DFT results

OH-terminated amorphous SiO2 (4.1 OH nm⁻²), bis(tert-butylimido)bis(dimethylamido)molybdenum adsorbed on a full inhibitor layer of acetic acid (bound by AcOH + OH* → C2H3O2* + H2O; 3.4 per nm²), 1.45 nm² cell, gas at 10 Pa / transition-state theory on rev-vdW-DF2//r2SCAN+rVV10 (remark: not checked against measurements; one patch of a glass that a learned potential made; the slab has a lower form; with estimated vibrations) / log10 of the equilibrium fractional coverage by the intact molecule, ignoring reactions (250 °C): -9.3
Ge(110) covered with hydrogen except at the reacting site, gain peak (mostly the Ge-H stretch of GeH bonded to four Ge) in the infrared difference spectrum (after less before, reacting groups only, field normal to the surface, 20 cm-1 line width) of the step GeH3* → GeH* + H2(g) (at two bonded surface atoms (Ge-GeH3 and Ge-H)), 1.4 nm² cell / r2SCAN+rVV10 (remark: not checked against measurements; this method's intensities are noisy on Si and Ge, and weak ones by twofold or more; the product may have lower forms) / infrared intensity gained (per cell, as that of one line of the same height): 2.1 km/mol
titanium cluster containing 3 atoms, supported on tungsten(110), lowest flat-lying form / r2SCAN+rVV10 / shortest Ti-Ti distance within the cluster: 2.80 Å / shortest distance to a surface W atom: 2.56 Å / net Bader charge on the cluster: 2.17 e / net Hirshfeld spin moment on the cluster: 2.3 μB / adhesion energy against the free cluster frozen in this shape (positive if bound): 12.75 eV
tetragonal rutile SnO2, substitutional Fe impurity at the Sn site, charge -1, spin 5/2, about D2h symmetry, nucleus: Sn with 6 O at 2.05 to 2.07 Å, 4.76 Å from the atom with the most spin, mean of 4 alike / DD-PBE0 on HSE06 geometries / net spin on the atom (in its Voronoi cell): 0.000 electrons
freestanding (101)-oriented ZrO2 thin film 8 cation layers thick, cut from the ferroelectric orthorhombic Pca2_1 phase, polar axis c, with 2 × (OH⁻ added on the positive face and H⁺ added on the negative face) per 37 Å² cell / r2SCAN+rVV10 (remark: not checked against measurements; it may have no barrier to the lower form; only metastable) / polar displacement in the film's middle as a share of the bulk's (along the bulk's direction): 197 % / polar displacement of the cations relative to the anions in the film's middle (in-plane magnitude): 0.388 Å / polar displacement of the cations relative to the anions in the film's middle (toward the positive face): 0.417 Å
on Mo(110), the step SiHOC(CH3)(CHC(CH3)(O))(a) → acac(a) + SiH(a), acac: acetylacetonate / harmonic transition-state theory on optB88-vdW//rev-vdW-DF2 (remark: the same calculation in rev-vdW-DF2 missed its lab check on barriers) / log10 of the forward rate constant in s⁻¹ (200 °C): 12.6 / log10 of the forward rate constant in s⁻¹ (300 °C): 12.7 / log10 of the forward rate constant in s⁻¹ (400 °C): 12.7 / log10 of the backward rate constant in s⁻¹ (300 °C, per site at unit coverages): 5.4
yttrium–cerium co-doped tetragonal ZrO2 (P42/nmc), on 12.5% and 6.25% of cation sites respectively, with 3.12% of O sites vacant as compensation, stress-free, one quasi-random Zr26Y4Ce2O62 cell / r2SCAN+rVV10 (remark: this method missed its lab check; the tetragonal cell is distorted, and is tetragonal only on average) / mean static permittivity (at fixed strain): 32.6 / lowest principal static permittivity (at fixed strain): 25.6 / middle principal static permittivity (at fixed strain): 32.9 / highest principal static permittivity (at fixed strain): 39.4
L21 MgNi2Sn, r2SCAN structure / HSE06 + Boltzmann transport with a constant mean free path (remark: the same calculation in r2SCAN missed its lab check) / apparent carrier density from the size of the mean Hall coefficient at 295 K: 9.87 ×10²² cm⁻³ / Hall mobility at 295 K per nm of mean free path: 0.772 cm²/(V s)